DFT results

At the vdW-DF2 level, HfI4 on unpassivated, bare Cu(111) (coverage 1.14 per nm², intact) shows a shortest Hf-Cu bond length between adsorbate and surface of 2.57 Å.